First-principles data

MgNiSi in Pnma, orthorhombic, (0 1 0) surface plane, 5.9 Å film by r²SCAN+rVV10 → surface energy 1.67 J m⁻²
Al5BN3As3 in P3m1, trigonal, Si replacing As (Si_As) (site 3 of 3), 1 in 12 by r²SCAN+SOC → energy of substitution 1.21 eV
Au2Cu3InSn6 in P-3m1 by r2SCAN → DOS near E_F (about ±0.4 eV) 0.385 states/eV per atom
CsHf2Br9 in P2/c, S substituting for Br (site 2 of 5), 1 in 36 by SOGGA → net magnetic moment of the simulation cell (spin only) 1.004 Bohr magnetons, largest atomic spin magnetic moment 0.455 Bohr magnetons
GeSeTe in P21/m, sheet, 1 layer by HSE06 → VBM depth below vacuum 4.73 eV
cubic indium(III) nitride, Cr replacing In (Cr_In), 1 in 16 by HSE06 (remark: doubtful: the moment doesn't fit the electron count, so bands are partly filled on this k-mesh) → theoretical maximum gap around the Fermi energy 0.422 eV, theoretical energy separation between the highest filled and lowest empty states 0.000 eV, net magnetic moment of the simulation cell (spin only) 2.75 Bohr magnetons, largest atomic spin magnetic moment 2.053 Bohr magnetons; vs observed: undoped InN (zincblende, F-43m): band gap 0.61 eV (direct)
CeCoGeH, (100) thin film, about 10 Å thick by PBEsol → E_vac − E_F 3.33 eV
GaAl4N5 in I-4, (100) surface, 7.0 Å film by PBEsol → VBM depth below vacuum 5.70 eV
SrHfB2C2 in P-3m1, trigonal by PET-MAD-S 1.6 (machine-learned potential) (remark: without LO-TO splitting) → ω_max(Γ) 869 cm-1
Mo3RuN4 in P-6m2, hexagonal by PBEsol → DOS near E_F (about ±0.4 eV) 0.546 states/eV per atom
Ba2Ir2BGe2 in C2/m, neutral Ge-on-B antisite, 28-atom cell, from the pure elements by HSE06 (remark: doubtful: it includes the strain energy of another functional's geometry) → formation energy 0.67 eV
R-phase BFO, Ta replacing Bi (Ta_Bi), 1 in 8 by optB88-vdW (remark: doubtful: the moment doesn't fit the electron count, so bands are partly filled on this k-mesh) → net magnetic moment of the simulation cell (spin only) 1.198 Bohr magnetons, largest atomic spin magnetic moment 3.639 Bohr magnetons
Ge4Se3Te in Pm, monoclinic, neutral Se on the Te site (Se_Te), 32-atom cell, from the pure elements by rev-vdW-DF2 → formation energy -0.45 eV
Mg2ZrRh in F-43m, cubic, neutral missing Mg atom (v_Mg) (next to 4 Mg and 4 Zr), 32-atom cell by HSEsol → DOS near E_F (about ±0.4 eV) 0.554 states/eV per atom
NaPbIrH6 in F-43m, (110) surface, 10.4 Å film by HSE06 → VBM depth below vacuum 5.36 eV
Hf5Ge3N in P6_3/mcm, hexagonal, neutral missing Hf atom (v_Hf) (17-fold site), 36-atom cell by HSE06 → DOS near E_F (about ±0.4 eV) 0.349 states/eV per atom
Nb (niobium metal) in Cccm, orthorhombic, (0 0 1) surface plane, 21.6 Å film by PBEsol → DOS near E_F (about ±0.2 eV) 1.117 states/eV per atom
AgCr4MnSe8 in I-4m2, tetragonal by HISS → largest atomic spin magnetic moment 4.494 Bohr magnetons
TiCo2Al2 in R3m, rhombohedral, (11-20) surface plane, 6.9 Å film by PET-OMat-S (machine-learned potential) (remark: doubtful: the cells may differ in a second way, such as a distortion that only some of them made, so their differences needn't come from the stated change) → surface energy 1.46 J m⁻²
Be3HgTeS3 in R3m, rhombohedral by r2SCAN → bulk modulus B_0 72 GPa
ZrAu2Al in Fm-3m, cubic, (1 1 0) surface plane, 7.0 Å film by PBEsol → DOS near E_F (about ±0.2 eV) 0.734 states/eV per atom
HfSnO4 in P2/c, monoclinic, (0 1 0) surface plane, 11.5 Å film by HISS → theoretical minimum direct band gap 5.466 eV
CsRb4Br5 in I4/mmm, tetragonal, (1 1 0) surface plane, 10.4 Å film by r²SCAN+SOC (remark: doubtful: it includes the strain energy of another functional's geometry) → surface energy 0.11 J m⁻²
SrBi2S4 in Cmcm, orthorhombic, As replacing S (As_S) (next to 4 Bi), 1 in 16 by LDA → net magnetic moment of the simulation cell (spin only) 0.997 Bohr magnetons